H-passivated Si(110), reaction SiH2(g) + H* → SiH3* (insertion in a surface bond) at a surface Si atom, 1.25 nm² cell
functional: r2SCAN+rVV10
remark: not checked against measurements; a structure isn't fully relaxed
adsorption energy before reaction (negative if bound): -1.18 eV
reaction energy (from the separated reactants to the product): -2.89 eV

OH-terminated amorphous SiO2 (4.1 OH nm⁻²), etch step (*O)3SiF + PF5(g) → (*O)2SiF2 + *OPF4 (PF5 breaking the Si-O back bond), at the Si that starts bonded to F at 1.56, O at 1.61, O at 1.62 and O at 1.63 Å, whose 1.61 Å bond breaks, 1.45 nm² cell
functional: r2SCAN+rVV10
remark: not checked against measurements; one patch of a glass that a learned potential made; one site of one small amorphous model; the surface is metastable, as it has a lower form
adsorption energy before reaction (negative if bound): -0.71 eV
reaction energy (from the separated reactants to the product): -0.23 eV
reaction energy (from the separated reactants to the product, at the best site found): -1.83 eV